Simulation summary

crystal  symmetry  case  method  result
VCrCl<sub>6</sub>  -  nanosheet, +3% in-plane biaxial strain  GGA-PBE  largest spin moment on one atom 2.679 μB
HfTi<sub>2</sub>VO<sub>8</sub>  Pm  under uniaxial strain of +1.6% in the [100] direction  LDA  largest spin moment on one atom 0.935 μB
InAlSe<sub>3</sub>  P6<sub>3</sub>/mmc  -  PET-OMAD-S (machine-learned potential)  volume 24.0 Å³/atom
YHfZr<sub>3</sub>AlN<sub>2</sub>  P3m1  under 15 GPa pressure  optB88-vdW  density of states at the Fermi level 0.515 states/eV per atom